Calculated properties

When cubic Ca₃MgO [Pm3̄m] is calculated with SevenNet-l3i5 (machine-learned potential), the bulk modulus is 31 GPa.
We ran PET-OMat-S (machine-learned potential) on Hg2Zn3CdSe6 [P1] and found that its bulk modulus is 48 GPa.
We ran MACE-MPA-0 (machine-learned potential) on cubic ScHfRuNi [F4̄3m] and found that its bulk modulus is 152 GPa.
When anatase TiO₂ [I4₁/amd] is calculated with DFT (r2SCAN), the bulk modulus is 197 GPa. Experimentally, TiO2 (I41/amd) has a bulk modulus of 179 GPa (anatase).
When orthorhombic MgSc₂In [Pmmm] is calculated with DFT-PBEsol, the bulk modulus is 62 GPa.
We ran DFT-PBEsol on triclinic Cd₄Zn₂Se₂TeS₃ [P1] and found that its bulk modulus is 58 GPa.
When hexagonal ordered Hf₀.₇₅Zr₀.₂₅ [P6̄m2] is calculated with hybrid DFT (HSE06), the bulk modulus is 107 GPa.
When In2SnSe [I-42d] is calculated with DFT-PBEsol, the bulk modulus is 40 GPa.